First-principles data

## wurtz-stannite CdLi2GeO4
HSE06 results
ΔEf: -1.8 eV/atom

## AlFe2 in I4/mmm
PBEsol results
minimum eigenvalue of the electron-phonon resistivity tensor ρe-ph at 300 K: 19.86 μΩ·cm
mean spin polarisation of the phonon-limited current: 49 %
magnitude of the mean phonon-limited current spin polarization: 49 %
highest spin polarisation of the phonon-limited conductivity along any direction: 50 %

## AlGe2As in Pmn21
r2SCANh results
net spin moment: 0.0 Bohr magnetons per atom

## MoSmO3 in Pnma
r2SCAN+U results
modulus of rigidity (G): 72 GPa
elastic modulus (E): 191 GPa

## In2SeS in Cc
r2SCAN+rVV10 results
volume per atom: 26 Å^3/atom

## Zr3HfMgY2Li2N8 in P3m1
PBEsol results
minimum eigenvalue of the electron-phonon resistivity tensor ρe-ph at 300 K: 20.39 μΩ·cm
electrical resistivity anisotropy ratio (max/min): 277.54
electron-phonon resistivity at 77 K in the Ziman approximation: 1.76 μΩ·cm
phonon-limited temperature coefficient of resistivity α (300 K): 0.473 % per K
Drude scattering time τ at 300 K: 12.2 fs
Drude plasma frequency ωp from PBEsol: 3.63 eV

## TiAlLiO4 in P4322
r2SCANh results
electronic part of the relative permittivity (εel): 3.71
lowest zone-centre optical mode frequency: 105 cm^-1
highest Γ-point phonon frequency including LO–TO splitting: 812 cm^-1

## TiGe3O8 in Cmmm, temperature: 300
Boltzmann equation in r2SCAN results
mean κ_lat at T = 300 K obtained by solving the phonon Boltzmann equation with r2SCAN force constants: 23.64 W/(m·K)
lowest directional κL at 300 K (r2SCAN): 20.7 W/(m·K)
κL anisotropy (max/min) at 300 K from the r²SCAN phonon BTE: 1.42
r2SCAN Boltzmann-equation mean phonon linewidth relative to frequency at 300 K: 1.41 %
off-diagonal fraction κOD/κL at 300 K (BTE, r2SCAN): 2.67 %